Task: estimate the r²SCAN result for the (001) face of Hf₄MgN₅ in I4/m (remark: on (001), next to Hf and N).
Answer: r2SCAN activation energy for dissociation of adsorbed H₂ 0.68 eV, energy barrier for dissociating gaseous H₂ on the surface (r²SCAN) 0.567 eV, adsorption energy ΔE_ads of H₂ dissociated into neighboring fragments, calculated with r2SCAN 0.34 eV and r2SCAN TS energy for H₂ dissociation relative to the gas-phase molecule and clean surface 0.57 eV

Q: What does r²SCAN give for the (0001) face of InTeS₂ in R3̄m (remark: on the Te side of (0001), next to Te)?
A: The r2SCAN activation energy for dissociation of adsorbed H₂ is 1.10 eV, the energy barrier for dissociating gaseous H₂ on the surface (r²SCAN) is 0.921 eV, the adsorption energy ΔE_ads of H₂ dissociated into neighboring fragments, calculated with r2SCAN is 0.40 eV and the r2SCAN TS energy for H₂ dissociation relative to the gas-phase molecule and clean surface is 0.92 eV.

Q: What does r²SCAN give for the (001) face of AgErSb₂ in P4/nmm (remark: on the Er side of (001), nearest to Er)?
A: The r2SCAN activation energy for dissociation of adsorbed H₂ is 1.07 eV, the energy barrier for dissociating gaseous H₂ on the surface (r²SCAN) is 0.777 eV, the adsorption energy ΔE_ads of H₂ dissociated into neighboring fragments, calculated with r2SCAN is 0.31 eV and the r2SCAN TS energy for H₂ dissociation relative to the gas-phase molecule and clean surface is 0.78 eV.

Task: estimate the r²SCAN result for the (001) face of SnLa₂Te in C2/c (remark: on (001), next to La).
Answer: r2SCAN activation energy for dissociation of adsorbed H₂ 0.39 eV, energy barrier for dissociating gaseous H₂ on the surface (r²SCAN) 0.229 eV and r2SCAN TS energy for H₂ dissociation relative to the gas-phase molecule and clean surface 0.23 eV